Computed values

Q: What does rev-vdW-DF2//r2SCAN+rVV10 give for the reaction Al(HCOO)* + 2 F* → Al vacancy + AlF2(HCOO)(g) at a top Al atom (originally bonded to 5 F) on AlF<sub>3</sub> in the amorphous phase (1.39 nm² cell) (remark: not checked against measurements; one site of one small amorphous model)?
A: The desorption energy (E<sub>des</sub>) of the etch product is 3.80 eV.